AuC4P3 (space group Ima2, no. 46) by HSE06+D3(BJ) (remark: doubtful: it includes the strain energy of another functional's geometry) → formation energy 1.08 eV per atom